Calculated properties

compound & space group & theory & remark & net moment [μB/atom] \\
\hline
Sr$_2$MgIrO$_6$ & I4/m & r2SCAN+rVV10 & - & 0.00 \\
Hf$_2$Ni$_2$Sn & Pmn2$_1$ & DFT (r2SCAN) & - & 0.00 \\
P$_2$NCl$_7$ & C2/c & r2SCAN+D4 & - & 0.00 \\
LuCuP2Se6 & P-31c & r2SCAN+rVV10 & - & 0.00 \\
2H-strontium nickelate & - & r2SCAN+U & - & 0.00 \\
orthorhombic ZnSiN2 & Pna21 & hybrid DFT (HSE06) & - & 0.00 \\
CsNiO$_2$ & C2/m & r2SCAN+U & the magnetic order is undecided & 0.25 \\
LiLuTeSe & R3m & DFT (r2SCAN) & - & 0.00 \\
ZrNb$_3$ & Fm$\bar{3}$m & DFT (PBE) & - & 0.00 \\
LiBF4 & Cmcm & r2SCAN+rVV10 & - & 0.00 \\
NaFeAlH$_6$ & F$\bar{4}$3m & DFT (PBE) & - & 0.00 \\
Mn$_2$SnS$_4$ & Cmmm & DFT (r2SCAN) & - & 0.00 \\
CsSO3F & Cc & hybrid DFT (HSE06) & - & 0.00 \\
RbCr$_5$S$_8$ & C2/m & DFT (r2SCAN) & - & 0.00 \\
YTh$_2$H$_6$ & I4/mmm & r2SCAN+rVV10 & - & 0.00 \\
Sr$_2$VMoO$_6$ & P2$_1$/c & r2SCAN+U & - & 0.00 \\
RbSrBi & P4/nmm & DFT (PBE) & - & 0.00 \\
WCl4 & C2/m & DFT (r2SCAN) & - & 0.00 \\
Cs$_2$GeSe$_3$ & C2/m & DFT (r2SCAN) & - & 0.00 \\
RbTlS$_2$ & I4/mcm & r2SCAN+rVV10 & - & 0.00 \\
NaAlS2 & I-42d & HSEsol & - & 0.00 \\
Rb$_2$CrO$_3$ & C2/c & r2SCAN+U & the magnetic order is undecided & 0.33 \\
ScAlAc2O6 & Fm-3m & DFT (PBE) & - & 0.00 \\
LiEuAlO$_3$ & Cc & DFT (r2SCAN) & - & 1.17 \\
Rb3Mn2Br7 & P63 & DFT (r2SCAN) & the magnetic order is undecided & 0.00 \\
MgNiGa2 & Cmcm & DFT (r2SCAN) & - & 0.00 \\
VRe$_3$B$_2$ & Fmm2 & DFT (r2SCAN) & - & 0.00 \\
USb$_2$O$_6$ & C2/m & r2SCAN+D4 & - & 0.00 \\
BaNd2NiO5 & Immm & r2SCAN+U & 4f moments left out & 0.00 \\
HgSe3S3 & P-1 & r2SCAN+rVV10 & - & 0.00 \\
TlCrCl$_3$ & P3$_1$21 & r2SCAN+U & - & 0.80 \\
Ba2HgTe3 & Cmcm & r2SCAN+rVV10 & - & 0.00 \\